1. Cu2HgSnS2Se2 [C2]: SevenNet-l3i5 (machine-learned potential) (remark: without LO-TO splitting) highest Γ-point phonon frequency 294 cm-1